Simulation summary

GeMgTe2 [R-3m] by DFT-PBEsol (remark: doubtful) → total (electronic + ionic) dielectric constant 82.6
HgRbTeTl [F-43m] by DFT-PBEsol (remark: doubtful) → total (electronic + ionic) dielectric constant 21.4
BeSeTe4Zn4 [Imm2], ε_biax = +1.5% in the (100) plane, all other strains zero by DFT (r2SCAN) → total (electronic + ionic) dielectric constant 10.4
C4CdN8Zn3 [R-3m] by DFT-PBEsol → total (electronic + ionic) dielectric constant 17.0
half-Heusler HfIrSb [F-43m] by DFT-PBEsol (remark: doubtful) → total (electronic + ionic) dielectric constant 21.4
F6MgSi [Fm-3m] by DFT-PBEsol → total (electronic + ionic) dielectric constant 4.3
CCdN2 [R-3m], +2.4% [11-20]/[1-100] shear strain by DFT-PBEsol → total (electronic + ionic) dielectric constant 11.8
Cd3Mg2S5 [Imm2] by DFT (r2SCAN) → total (electronic + ionic) dielectric constant 7.8
chalcopyrite N2SiZn by PBEsol+U → total (electronic + ionic) dielectric constant 9.3
AcBrSe [P4/nmm] by DFT-PBEsol → total (electronic + ionic) dielectric constant 13.1
Ga2O4Sr [Fd-3m] by DFT-PBEsol → total (electronic + ionic) dielectric constant 12.7 [experiment: Ga2O4Sr (phase not stated): static permittivity 9.2 (ceramic, at microwave frequency, sintered at 1275 C)]
AgCu2FrSeTe [C2/m], m/n superlattice, m = 2, n = 2 by DFT-PBEsol (remark: doubtful) → total (electronic + ionic) dielectric constant 7.8
CsLiNaS4Ta [I-4] by DFT-PBEsol → total (electronic + ionic) dielectric constant 8.2
K4Pt2Se3S [C2] by DFT (r2SCAN) → total (electronic + ionic) dielectric constant 8.9
MgTe4Zn3 [P-43m], (110)-plane biaxial strain: +3% by DFT (r2SCAN) → total (electronic + ionic) dielectric constant 10.4
AlGaN4Sc2 [C2/m], (001)-plane biaxial strain: -1.2% by DFT-PBEsol → total (electronic + ionic) dielectric constant 35.7
AuI2K [C2/m], in the TlAuI2 lattice by DFT (r2SCAN) → total (electronic + ionic) dielectric constant 5.6
ClLuMoO4 [P-1], (001)-plane biaxial strain: +1% by DFT-PBEsol → total (electronic + ionic) dielectric constant 9.7
ORb4Se [P4/mmm] by DFT-PBEsol (remark: doubtful: two programs disagree under PBEsol) → total (electronic + ionic) dielectric constant 14.0
F6SnZn [R-3] by DFT-PBEsol → total (electronic + ionic) dielectric constant 6.3
KLaRbTe4Y [P2/m] by DFT (r2SCAN) → total (electronic + ionic) dielectric constant 12.1
BrH2ISr2 [P4mm] by DFT-PBEsol → total (electronic + ionic) dielectric constant 9.2
CaO4Y2 [Fd-3m] by DFT-PBEsol → total (electronic + ionic) dielectric constant 13.5
ClF2K [R-3m] by DFT (r2SCAN) → total (electronic + ionic) dielectric constant 6.0